First-principles data

At the optB86b-vdW level, HfRuGe (Pnma) shows an average DOS within approximately ±0.4 eV of the Fermi level of 0.443 states/eV per atom.